First-principles data

Al2MgSe2S2 (space group R-3m, rhombohedral) was studied in DFT-HSE06, where its calculated band gap equals 1.8 eV.

Ba4NaSb3O12 (space group Im-3m, cubic) was studied in r²SCAN+rVV10, where its magnetic moment equals 0.0 μB per atom.

Within DFT-r2SCAN, Ag4TeSe5 (space group I4/m, tetragonal) is found to have a shear modulus of 22 GPa and a Young's modulus of 61 GPa.

Sm2C2Te (space group C2/c, monoclinic) was studied in DFT-HSE06 (remark: 4f levels left out), where its calculated band gap equals 0.0 eV.

NdCoH6 (space group R-3m) was studied in r²SCAN+rVV10, without spin-orbit coupling, over all directions, where its electron effective mass equals 0.66 electron masses.

CdHg2Te3 (space group Cc, monoclinic) was studied in r²SCAN+rVV10, where its volume equals 35 Å³ per atom.

Al10ZnO16 (space group R3m, rhombohedral) was studied in DFT-r2SCAN, where its bulk modulus equals 212 GPa.

Within r²SCAN+rVV10, against HSE06's band edges, a Na interstitial defect in CuAg2PTe4 (space group I-4, tetragonal) is found to have a defect's acceptor level, above the valence-band top of 0.47 eV.

Within r²SCAN with the RPA's correction, a neutral vacant Cu site in sulvanite-type copper vanadium selenide is found to have an energy of a vacancy of Cu with the RPA's correction of 1.36 eV.

Bi2Pb5Te8 (space group P-3m1, trigonal) was studied in r²SCAN+rVV10, where its formation energy equals -0.4 eV per atom.

A F interstitial defect in In2Ag2Te3Se (space group C2, monoclinic) was studied in the study of a defect (r²SCAN+rVV10, against HSE06's band edges), where its defect's formation energy in mid-gap, under the growth that favours it equals 0.62 eV and its interstitial's formation energy in mid-gap, from its element equals -2.76 eV.

Within DFT-r2SCAN, the (011) surface of olivine-type CaYGaO4 (space group Pnma) is found to have a surface energy of 1.4 J/m².

MnMgO3 (space group R-3, rhombohedral) was studied in r²SCAN+U, where its energy of a vacancy of O in a face equals 3.10 eV.

Within r²SCAN+U, Fe4MnZnO8 (space group F-43m, cubic) is found to have a formation energy of -1.8 eV per atom.

Within DFT-r2SCAN, Cu2GeTe2Se (space group Cc, monoclinic) is found to have a density of 5.90 g/cm³, an energy above competing phases of 38 meV/atom, a cohesive energy of 3.27 eV/atom and a states at Fermi level of 0.11 per eV per atom.

A (1 0 1) slab of WZr15Pb16O48 (space group P1, triclinic) was studied in DFT-r2SCAN, where its surface energy equals 1.2 J/m².